First-principles data

Q: What does r2SCAN+U give for Sr2Mn2SnO8 (C2/m, no. 12) (600 K)?
A: The median phonon MFP for thermal transport is 27 nm, the median velocity of the phonons responsible for heat conduction is 3.2 km/s and the κ-weighted median phonon relaxation time is 7.3 ps.